At the HSE06@PBE level, the (001) surface of α-cristobalite GeO2 [P41212] (7.2 Å film) shows an ionisation energy of 9.4 eV.